Calculated properties

## Al₂Pt (space group Fm-3m, cubic), argon diffusing interstitially, at rest Ar takes a site of Pt and pushes that atom out, at the highest saddle for diffusion in three dimensions, Ar next to 2 Pt and 4 Al, host Al displaced off the lattice sites
r2SCAN results
remark: the saddle has a very soft mode, so its vibrations are rough
lowest of the three local vibrational mode energies of Ar (host atoms fixed): 5 meV
second-lowest of the three local vibrational mode energies of Ar (host atoms fixed): 12 meV
highest vibrational mode energy ħω of Ar (host atoms fixed): 37 meV

## monoclinic (P21/c) Hf0.5Zr0.5O2 with Pr on 18.8% of the cation sites and compensating vacancies on 4.69% of the O sites, stress-free, one quasi-random Hf13Zr13Pr6O61 cell
r²SCAN+rVV10 results
average low-frequency dielectric constant at constant strain: 19.4
ε_min^S (static, smallest principal value): 16.7
middle principal static relative permittivity at fixed strain: 19.7
highest principal static k value at fixed strain: 21.9

## amorphous Ga2O3, Ga atom (neighbours O at 1.82, 1.88, 1.88, 1.99 and 2.18 Å; nearest metal Ga at 2.79 Å), defect-free, quenched sample 7
LAK ΔSCF on r²SCAN geometries results
remark: not checked against measurements; a learned potential made the glass
Ga 2p BE shift vs. mean Ga BE of the defect-free film: -0.25 eV

## ordered Ga₀.₁₂₅Al₀.₈₇₅N (space group Cm, monoclinic), vanadium replacing aluminum, an ordered alloy, on the 4b site with 4 N neighbours at a mean 1.89 Å
G0W0 from r²SCAN + r²SCAN relaxation energies results
remark: less sure for a partly filled d or f shell; the host's gap may be too narrow; not converged with the cell's size; not checked against measurements
transition level ε(+/2+) measured from the VBM: 1.84 eV

## Nb (space group Im-3m, cubic), chlorine diffusing interstitially
r²SCAN+rVV10 on rescaled r²SCAN geometries results
remark: not checked against measurements
migration barrier for 3D diffusion without ZPE correction: 1.08 eV
activation energy for three-dimensional migration including r2SCAN zero-point energy: 1.06 eV

## dimerized Si(100) (2×1) with a monolayer of Cl, one on each dimer atom, surface Cl atom (bonded to Al of the adsorbate; 2.7 Å above the adsorbate-free surface's top heavy atom) beside reacted AlHMe2 (split into CH4AlCl (with Cl from the slab, on Cl) and CH3 (on Si)), coverage 0.85 per nm²
PBEsol ΔSCF on r²SCAN+rVV10 geometries results
remark: its lab check passed, but had no case like this; other products may be lower
Cl 2p3/2 binding energy (referenced to the vacuum level of the adsorbate-free surface, calibrated to one measured line): 203.85 eV

## SiO₂(101) (α-cristobalite, 4.9 single silanols/nm²), band of the O-H stretch of OH bonded to Hf (the highest in wavenumber of 3 such; one mode per cell) at the reacting site before the step Hf-O-H* + InMe3 → Hf-O-InMe2* + CH4 (earlier: HfCl4 binds at O-H and loses Cl as HCl, then H2O replaces the grafted group's Cl with OH, releasing HCl (three times)), 1.6 nm² cell
r²SCAN+rVV10 results
remark: not checked against measurements
absolute IR intensity A per cell (E-field perpendicular to the surface): 100 km/mol

## clean Ge(100)-p(2×2) (buckled dimers) + 0.8 HCl/nm², recoil ejection of H from the surface, kick along the outward normal to the H atom, which has 1 H-Ge bond to the surface and lies 0.52 Å below the highest atom, 1.28 nm² cell at 0 K
r2SCAN results
remark: this method missed its lab check on differences between elements' cohesive energies
single-point removal energy of neutral H with no geometry optimization: 3.14 eV

## cation-anion co-doped m-ZrO₂ (P21/c), Gd on 12.5% of cation sites, F on 6.25% of anion sites, stress-free, one quasi-random Zr28Gd4O60F4 cell
r2SCAN results
remark: not checked against measurements
ΔE relative to the polar Pca2_1 phase: -37.0 meV per formula unit

## amorphous In-Ga-Zn-O (In:Ga:Zn = 4:2:3), In atom (neighbours O at 2.07, 2.08, 2.08, 2.23 and 2.38 Å; nearest metal In at 2.97 Å; 6.09 Å from the defect) at an O vacancy holding one H (charge 0; as H on metal; the missing O was bonded to 2 In and 1 Zn; nearest metals Zn at 1.8 Å, In at 1.8 Å, In at 3.3 Å, Ga at 3.5 Å and In at 3.5 Å)
LAK on r²SCAN geometries results
remark: not checked against measurements; a learned potential made the glass; it may ionize in a larger cell; the isotropic part lacks core polarization; this form is never the stable one in HSE06
isotropic ¹¹⁵In HFCC: 47.4 MHz
¹¹⁵In hyperfine coupling tensor principal component (smallest in magnitude): 45.1 MHz
¹¹⁵In A-tensor principal value (middle by absolute value): 46.7 MHz
largest-magnitude eigenvalue of the In-115 hyperfine matrix: 50.3 MHz

## ferroelectric orthorhombic HfO₂, Mg_Hf–Si_Hf pair, charge -3, spin 1/2, about C1 symmetry, nucleus: O with 3 Hf at 2.04 to 2.14 Å, 2.82 Å from the atom with the most spin
HSE06 results
remark: the electron may be partly the host's own
¹⁷O isotropic hyperfine coupling constant: -23.0 MHz
¹⁷O dipolar hyperfine coupling T (A∥ = a_iso + 2T): -3.25 MHz
quadrupolar coupling constant χ of oxygen-17: 1.70 MHz
EFG asymmetry parameter η: 0.68
site spin magnetisation (Voronoi-cell integration): 0.039 electrons
site-projected net spin of s character (PAW sphere): 0.003 electrons

## amorphous In-Ga-Zn-O (In:Ga:Zn = 1:3:2), O atom (bonded to 3 Ga at 1.82 to 1.91 Å), defect-free, quenched sample 8
LAK on r²SCAN geometries results
remark: such values missed their lab check; a learned potential made the glass
oxygen-17 quadrupolar coupling C_Q: 5.20 MHz

## AlNi (space group Pm-3m, cubic), Y impurity, rich limits set by the pure elements or spontaneous vacancies, ignoring other compounds
PBEsol on r²SCAN geometries results
remark: the same calculation in r2SCAN missed its lab check; may not be converged with the cell's size; this route is in doubt
equilibrium Ea for Ni-vacancy-assisted diffusion from the ground-state site, Ni-rich: 6.38 eV
activation energy for Ni-vacancy-mediated diffusion at equilibrium under Al-rich conditions, referenced to the most stable site: 3.02 eV

## O vacancy decorated with 2 F atoms near the (001) interface of monoclinic HfO₂ on amorphous SiO₂, 5.9 Å into the monoclinic HfO2 from interface 1
HSE06 results
remark: one site in one model; its depth differs with its charge; not checked against measurements
binding energy (positive if bound) relative to 2 separate atoms of interstitial F 3.4 Å into the monoclinic HfO2 (Fermi level at the VBM of monoclinic HfO2): 7.75 eV
binding energy (positive if bound) relative to 2 separate atoms of interstitial F 3.4 Å into the monoclinic HfO2 (Fermi level at mid-gap of monoclinic HfO2): 5.08 eV
binding energy (positive if bound) relative to 2 separate atoms of interstitial F 3.4 Å into the monoclinic HfO2 (Fermi level at the CBM of monoclinic HfO2): 1.07 eV

## zinc blende AlN with As on 2.08% of the anion sites, stress-free, Al48N47As cell
r2SCAN results
remark: not checked against measurements
unit-cell edge length a: 4.396 Å

## the reaction RhCl(CO)2* → RhCl(CO)* + CO* on Rh(211) precovered with 7.5 CH3 per nm², 1.07 nm² cell
harmonic transition-state theory on r²SCAN+rVV10//rev-vdW-DF2 results
remark: the same calculation in rev-vdW-DF2 missed its lab check on clean surfaces' barriers; the layer rearranges into a higher form than its reference, and a lower one may exist; the slab's lower magnetic state isn't used; may be too fast, as any rise to the separated fragments isn't counted
log10 of the forward rate coefficient in s⁻¹ at 200 °C: 8.2
log10 of the forward rate coefficient in s⁻¹ at 300 °C: 9.1
log10 of the forward rate coefficient in s⁻¹ at 400 °C: 9.7
common logarithm of the reaction probability per surface collision from the gas phase at 300 °C, layer blocking not included: 0.0

## a bilayer of WSiGeN4 (N-Ge-N-W-N-Si-N from the bottom) on WSiGeN4 (N-Si-N-W-N-Ge-N from the bottom) in AbBcBbA CbBaBbC stacking, sites lettered from the bottom, anions in capitals
rev-vdW-DF2 with spin-orbit coupling results
remark: not checked against measurements
energy of the valence band top at the Gamma point measured from the vacuum level above: -5.125 eV
VBM weight on layer 1 from the bottom: 50 %
VBM weight on layer 2 from the bottom: 50 %
vacuum-aligned CBM at K (top-side vacuum reference): -3.586 eV
share of the CBM partial charge density in layer 1 from the bottom: 50 %
share of the CBM partial charge density in layer 2 from the bottom: 50 %

## wurtzite ZnO, point defect Os_Zn, charge +3, spin 1/2, about Cs symmetry
r²SCAN on HSE06 geometries results
sum of O atomic spin populations: 0.30 electrons
sum of Os atomic spin populations: 0.66 electrons
sum of Zn atomic spin populations: 0.04 electrons

## shorted metal-ferroelectric-metal structure of Pca2_1 Hf₀.₅Zr₀.₅O₂(001) with W(110) as top and bottom electrodes, 8 cation planes thick, ordered alloy, bcc W strained to fit the film, abrupt single-domain model, polarization counted from cubic fluorite, with 1/2 O removed for each outermost cation at its top interface, at the top electrode
LDA on r²SCAN+rVV10 geometries results
remark: the same calculation in r2SCAN+rVV10 missed its lab check; includes any change in the interface's bonding
Φn(P away from electrode) − Φn(P toward electrode): 0.34 eV

## insertion TaBr₅(g) + SiHCl(g) → Ta(SiHBrCl)Br₄(g)
ωB97M-V//ωB97X-D3(BJ) results
remark: this method missed its lab check on transition metals' reaction enthalpies; the bond is only partly broken in the product
enthalpy of reaction at 298 K: -175.2 kJ/mol
Gibbs free energy of reaction at 100 °C and 1 bar: -111.9 kJ/mol
Gibbs free energy of reaction at 200 °C and 1 bar: -94.3 kJ/mol
Gibbs free energy of reaction at 300 °C and 1 bar: -76.7 kJ/mol
Gibbs free energy of reaction at 400 °C and 1 bar: -59.1 kJ/mol

## Al₂O₃-on-GaN heterostructure with (0001) substrate orientation, N atom (bonded to 3 Ga at 1.84 to 1.85 Å; 2.2 Å from the defect's centre; 6.3 Å into the GaN from the interface at the N face (000-1) of GaN) at a Ga vacancy (charge -2; spin moment 1 μB; 4.2 Å into the GaN from the interface at the N face (000-1) of GaN) in a stack
r²SCAN ΔSCF on HSE06 geometries results
remark: atoms' shifts narrowly missed their lab check; one small model of the interface; the glass has partly ordered; the mean of any spin-split line
ΔBE(N 1s) vs. the interior average of defect-free GaN: -2.07 eV

## the aqueous cleavage of the Si-O bond of Si(OSiH3)2(OH)-OSiH3 (a cluster model of SiO2) by NH2O⁻, 3 further explicit waters, etchant at 1 mol/L, an alternative to the lowest path found, associative path
PBE0-D3(BJ)/SMD//B3LYP-D4 results
remark: this method missed its lab check
effective activation Gibbs energy at 25 °C (maximum rise above the lowest preceding minimum, reactants included): 88.5 kJ/mol

## the aqueous cleavage of the Ti-O bond of Ti(OH)3-OTi(OH)3 (a cluster model of TiO2) by H2PO4⁻, 3 further explicit waters, etchant at 1 mol/L, a path on which the metal first binds the new group
r²SCAN-D4/SMD//B3LYP-D4 results
remark: this method missed its lab check; the change with temperature is unreliable; the metal has fewer neighbors than in many solids, so may react far more easily than its film; the metal may hold too few waters; ωB97M-V's barriers on metals are below measured ones; forms with a further bridge, which can be much lower, were left out
log10(k_Eyring/s⁻¹) per bond at 80 °C with 1 mol/L etchant: 4.3
log10(k_Eyring/s⁻¹) per bond at 160 °C with 1 mol/L etchant: 5.9

## isolated Co(ads) on biaxially strained Au(111) (ε = −1.5%, compressive)
PBEsol results
remark: not checked against measurements
surface migration energy by the hopping mechanism, easiest direction: 0.116 eV